{"formula": "Zn2Pd2W3MoS16", "sg": "Cmm2", "case": "gap: G0W0, wavelength: 589, thickness: 500", "xc": "r2SCAN+rVV10", "theoretical Kane energy EP of the lowest direct interband transition [eV]": 0.00}
{"formula": "post-titanite CaGe₂O₅", "case": "gap: HSE06, wavelength: 589, thickness: 500", "xc": "r²SCAN", "theoretical Kane energy EP of the lowest direct interband transition [eV]": 0.00}
{"formula": "BiRhO₃", "sg": "Cmcm, orthorhombic", "case": "gap: HSE06, wavelength: 589, thickness: 500", "xc": "r²SCAN", "theoretical Kane energy EP of the lowest direct interband transition [eV]": 0.37}
{"formula": "Pb₃Hf₂O₁₀", "sg": "Pbcn, orthorhombic", "case": "gap: G0W0, wavelength: 589, thickness: 500", "xc": "r²SCAN", "theoretical Kane energy EP of the lowest direct interband transition [eV]": 0.32}
{"formula": "NdZnAsO", "sg": "R3̄m, rhombohedral", "case": "gap: HSE06, wavelength: 589, thickness: 500", "xc": "r²SCAN", "remark": "4f levels left out", "theoretical Kane energy EP of the lowest direct interband transition [eV]": 0.00}
{"formula": "SnO(SO₄)", "sg": "Pnma, orthorhombic", "case": "gap: HSE06, wavelength: 589, thickness: 500", "xc": "r²SCAN", "theoretical Kane energy EP of the lowest direct interband transition [eV]": 0.00}
{"formula": "Cs3VMo2(SO4)6", "sg": "P-3", "case": "gap: HSE06, wavelength: 589, thickness: 500", "xc": "r2SCAN+U", "theoretical Kane energy EP of the lowest direct interband transition [eV]": 0.00}
{"formula": "HgC12F23", "sg": "P-1", "case": "gap: HSE06, wavelength: 589, thickness: 500", "xc": "r²SCAN", "theoretical Kane energy EP of the lowest direct interband transition [eV]": 0.17}
{"formula": "CdAs₂O₆", "sg": "P3̄1m, trigonal", "case": "gap: G0W0, wavelength: 589, thickness: 500", "xc": "r2SCAN+rVV10", "theoretical Kane energy EP of the lowest direct interband transition [eV]": 0.86}